DFT results

Q: What does ωB97X-D3(BJ) give for gaseous WCl5(NEtMe)⁺ (doublet, cation of: pentachloro(ethylmethylamido)tungsten) (remark: the ion is at best metastable)?
A: The largest ∠Cl–W–N is 179 degrees.